First-principles data

Calculations on Fr2AgGaF6 [Fm-3m, no. 225] with r2SCAN + SOC yield a valence spin splitting of 0.00 meV, a valence spin splitting coefficient α of 0.00 eV Å, a conduction spin splitting of 0.00 meV and a conduction spin splitting coefficient α of 0.00 eV Å.
With DFT (r2SCAN), we obtain for Mn3FeB4 [Pm, no. 6] (remark: metallic, and in good metals electrons carry most of the heat) an electronic thermal conductivity by Wiedemann Franz at 300 K (PBEsol) of 18 W/(m K), a bulk over shear modulus of 1.23, a longitudinal sound speed of 8.56 km/s, a transverse sound speed of 5.34 km/s, a mean sound speed of 5.89 km/s, a Debye temperature of 867 K and a minimum lattice thermal conductivity of 2.6 W/(m K).
Calculations on Mg8Zn2In [Immm, no. 71] with DFT (r2SCAN) yield a nearest neighbours (Mg–Zn) of 2.80 Å, a nearest neighbours (Mg–Mg) of 2.94 Å and a nearest neighbours (Mg–In) of 3.04 Å.
Calculations on SrLa2SnN [P4/mmm, no. 123] with r2SCAN+rVV10 yield an energy of formation of -1.12 eV/atom.